Simulation summary

According to DFT (PBEsol), the (010) surface of monoclinic MoW$_2$GeSi$_5$ (Cm, no. 8) (film thickness 4.6 Å) has a density of states within about 0.2 eV of the Fermi energy of 0.612 states/eV per atom.
At the DFT (PBEsol) level, the (11-20) surface of InGaAlAs3 (P3m1) (8.2 Å film) shows a VBM depth below vacuum of 5.1 eV.